First-principles data

formula  symmetry  case  method  remark  result
Ru  P6₃/mmc, No. 194  Hf substituting for Ru at the basal ⟨a⟩ edge dislocation, b = 1/3⟨11-20⟩, line direction ⟨1-100⟩, slip plane (0001), one defect per 9.3 Å of dislocation line  RPBE on PBEsol geometries  the same calculation in r2SCAN missed its lab check in other metals  segregation energy to the dislocation, sign chosen so that positive means attraction 1.84 eV
gas-phase reaction TaF4(OEt) → TaF4(OH) + C2H4  -  -  ωB97M-V//PBE0-D3(BJ)  not checked against measurements  enthalpy of activation at 298 K (one step) 217.1 kJ mol⁻¹; single-step Gibbs free energy barrier at 298 K and 1 bar 218 kJ mol⁻¹; single-step Gibbs free energy barrier at 500 K and 1 bar 218 kJ mol⁻¹; single-step Gibbs free energy barrier at 700 K and 1 bar 217 kJ mol⁻¹
conversion of Ta(NH₂)I₄* to Ta(HI)(NH)I₃* on N-terminated ε-TaN(101̄1)  -  -  harmonic transition-state theory on rev-vdW-DF2  this method missed its lab check on barriers; the barrier may be far too high, as the path may not begin at the reactant's lowest pose; only an estimate, as no saddle converged; a reactant or product has no intact minimum  log10 of the forward rate coefficient in s⁻¹ at 200 °C -17.7; log10 of the forward rate coefficient in s⁻¹ at 300 °C -12.1; log10 of the forward rate coefficient in s⁻¹ at 400 °C -8.2
bare Mo(110)  -  bis(ethylbenzene)molybdenum adsorbed, 1.12 nm² cell, gas at 10 Pa  transition-state theory on optB88-vdW//r2SCAN+rVV10  not checked against measurements; a structure isn't fully relaxed; crowded by its periodic images; the adsorbed molecule has a nearly broken bond  base-10 logarithm of the equilibrium fractional coverage of the intact adsorbate at 250 °C, without reactions 0.0
InGaZnO4 (R3m) with Si on 11.1% of the Ga sites (1.4×10²¹ cm⁻³)  -  crystal with Ga and Zn in separate layers, periodic array of neutral dopants, at the undoped r2SCAN lattice, no spin-orbit coupling  r2SCAN  not checked against measurements  number of free electrons donated by each dopant atom 1
gas-phase dissociative ionization e⁻ + V(OMe)2 → V(OMe) + OCH3⁺ (rearranged) + 2 e⁻  -  -  ωB97M-V//ωB97X-D3(BJ)  not checked against measurements  E_th (thermochemical, 0 K) 11.90 eV
clean (110) facet of W  -  reaction Hf(NMe2)4 → C8H23HfN4* + H* (by C-H scission; Hf(NMe2)4 = tetrakis(dimethylamido)hafnium) at a full inhibitor layer of (diethylamino)trimethylsilane (bound by SiMe3(NEt2) → SiC7H18N* + ½ H2; 2.0 per nm²), cell footprint 1.48 nm²  r2SCAN+rVV10  an unconfirmed saddle; the inhibitors move aside, over an unknown barrier  Bader partial charge on the reacting C atom in the transition-state structure 0.24 e; Bader partial charge on the reacting H atom in the transition-state structure -0.23 e
CH₃CNCH₂(a) → CH₂CNCH₂(a) + H(a) on the Al-terminated (001) face of θ-CuAl₂  -  -  optB88-vdW//rev-vdW-DF2  the same calculation in rev-vdW-DF2 missed its lab check  activation energy (E_a) relative to the adsorbed reactant state 1.09 eV
gas-phase ion-pair formation e⁻ + Mo(tBu)Cl5 → Mo(tBu)Cl4⁺ (as loosely held pieces) + Cl⁻ + e⁻  -  -  r2SCAN-D4//ωB97X-D3(BJ)  not checked against measurements; the neutral has a lower form  E_th (thermochemical, 0 K) 5.08 eV
wurtzite AlN  P63mc  vacancy of Al, net spin 3 μB at charge 0 and 2 μB at charge -1  HSE06 + one-dimensional multiphonon theory  the carrier changes its orbital on the way; other routes probably dominate; such values missed their lab check badly, and real capture can be far faster  direct nonradiative multiphonon hole capture cross section at T = 300 K, initial charge state -1 3.9e-19 cm²; direct nonradiative multiphonon hole capture cross section at T = 150 K, initial charge state -1 4.1e-19 cm²; direct nonradiative multiphonon hole capture cross section at T = 450 K, initial charge state -1 7e-19 cm²; hole trapping coefficient at 300 K via direct multiphonon emission, trap charge state -1 prior to capture 3.6e-12 cm³/s; E_a of the hole-capture cross-section σ_p(T) around 300 K (initial charge state q = -1) 0.02 eV
hydroxylated hexagonal La2O3(0001), with 10.0 OH per nm²  -  reaction O-Hf(NEtMe)3* + H2O → O-Hf(NEtMe)2(OH)* + HNEtMe (co-reactant's ligand exchange; following O-H* + Hf(NEtMe)4 → O-Hf(NEtMe)3* + HNEtMe; the grafted Hf is bonded to one O and one OH of the surface), 1.20 nm² cell  HSE06-D3(BJ)//r2SCAN+rVV10  r2SCAN+rVV10 missed its lab check on barriers; the barrier may be largely the molecule's release from another site  activation energy from the adsorbed state 0.44 eV; E_TS − E(separated reactants) -0.40 eV; reverse barrier height with respect to the products in their adsorbed state 0.64 eV; max(E_j − E_i) over all states i and later states j of the reaction path, including the desorbed state 0.61 eV
reaction cyclo[CH(SiI₂)CHCHCHCH]* → (Cp)* + SiI₂* on Co/Si-terminated CoSi(100)  -  -  rev-vdW-DF2  not checked against measurements; a bond is so stretched that an adsorbate may be little more than its pieces  reaction energy at infinite separation of the adsorbed species 0.10 eV
α-Al2O3  R-3c  F on O's site next to a vacancy of O, charge 0, spin 1/2, about C1 symmetry, nucleus: Al with 5 O at 1.88 to 2.01 Å, 2.71 Å from the atom with the most spin  HSE06  the isotropic part lacks core polarization  ²⁷Al principal hyperfine constant A_ii (smallest in magnitude) 458 MHz; intermediate-magnitude principal value of the ²⁷Al hyperfine tensor 458 MHz; largest-magnitude principal component of A(²⁷Al) 512 MHz
m-HfO₂  -  P incorporated on the O sublattice (P_O), oxygen site having 4 hafnium neighbours, mean distance 2.20 Å, excess of spin-up over spin-down worth 1 μB at charge +4 and 0 μB at charge +3  r2SCAN  it has rearranged away from the named sites; one charge is never the lowest (negative U); this method missed its lab check  (+4/+3) charge transition level above the VBM 1.03 eV; (+4/+3) charge transition level below the CBM 3.55 eV
gaseous PH(SiH3)  -  name: hydrido(silyl)phosphorus  CCSD(T)//ωB97X-D3(BJ)  not checked against measurements  vertical ionization energy 9.39 eV; adiabatic ionization potential with rearrangement of the cation 7.73 eV; vertical electron affinity EA_v 1.69 eV; electron affinity E(optimized neutral) − E(optimized anion) 1.86 eV; vertical detachment energy of the anion 2.00 eV
α-quartz SiO₂  -  Nb incorporated on the Si sublattice (Nb_Si), spin magnetic moments of 0 and 1 μB in charge states +1 and 0, respectively  HISS  such values missed their lab check  0 K emission peak width (FWHM) for capture of a VBM hole by the 0 charge state 0.67 eV
ZrSiO₄  I4₁/amd, No. 141  Ir incorporated on the Zr sublattice (Ir_Zr)  DD-RSH-CAM  a further charge may be stable  highest stable charge q 2 e; lowest charge state that is stable -3 e
surface dissociation step AlClI* + * → AlI* + Cl* on Al/Ni-terminated NiAl(110)  -  -  harmonic transition-state theory on RPBE//rev-vdW-DF2  -  log10 of the forward rate coefficient in s⁻¹ at 200 °C 6.6; log10 of the forward rate coefficient in s⁻¹ at 300 °C 7.6; log10 of the forward rate coefficient in s⁻¹ at 400 °C 8.3; log₁₀(k_−1/s⁻¹), reverse step, per site with θ = 1 for each reacting adsorbate, T = 300 °C 12.2
gas-phase dissociative ionization e⁻ + ZnEt(OEt) → ZnEt⁺ + OEt + 2 e⁻  -  -  r2SCAN-D4//ωB97X-D3(BJ)  not checked against measurements; a structure keeps a stray imaginary mode  E_th (thermochemical, 0 K) 10.56 eV
As on S's site in free-standing monolayer 2H-WS2  -  -  HSE06  -  lowest-energy charge state for a mid-gap Fermi level -1 e; highest accessible stable charge state q 0.00 e; stable charge state, min. -1 e
gaseous Cu(NMe2)  -  name: (dimethylamido)copper  ωB97X-D3(BJ)  -  copper–nitrogen distance 1.829 Å
dissociative ionization of gas-phase RuCl(CO)₃ by electron impact to give Ru(CO)₃⁺ + Cl + 2e⁻  -  -  r2SCAN-D4//ωB97X-D3(BJ)  not checked against measurements  E_th (thermochemical, 0 K) 11.18 eV
reaction Ti(N(CH3)2)2Cl2* + Al* → Ti(N(CH3)2)2Cl* + AlCl* on Al-terminated γ-TiAl(110)  -  -  optB88-vdW//rev-vdW-DF2  this method puts whole depositions too far uphill  reaction energy at infinite separation of the adsorbed species -0.58 eV
gas-phase reaction GeF3(OH) → GeF3 + OH  -  -  PBE0-D3(BJ)  -  d(Ge-O) to the leaving ligand in the reactant 1.723 Å; cumulative Wiberg-Mayer bond order of the leaving ligand to the remaining fragment 0.87; relaxed force constant of the bond that breaks 477 N/m; Bader fragment charge of the leaving ligand before dissociation -0.58 e; ΔE_elec for dissociation into unrelaxed fragments 430 kJ mol⁻¹